Calculated properties

BaCaMn2O6 (Fm-3m) by PET-OMat-S (machine-learned potential) (remark: not the ground state; without LO-TO splitting) → top optical phonon 576 cm⁻¹
AsIn4P3 (I-42m) by DFT (LDA) (remark: without LO-TO splitting) → top optical phonon 336 cm⁻¹